Calculated properties

Formula  Symmetry  Case  Functional  Calculated VBM–CBM gap [eV]
β-germanium nitride  No. 176  pressurized to 15 GPa  r2SCANh  4.30